Computed values

Ba4SnS5 (space group I4/m)
functional: r²SCAN+rVV10
volume: 31.1 Å³ per atom